DFT results

compound & symmetry & case & method & −eΔφ across the fault, going toward the cation face (φ = electrostatic potential) [eV] \\
\hline
indium arsenide & F$\bar{4}$3m & (111) coherent twin boundary, rotational twin, ε$_{zz}$ = +3% (z normal to the twin plane), with the work term at that fixed stress included & LDA on r²SCAN geometries & 0.004 \\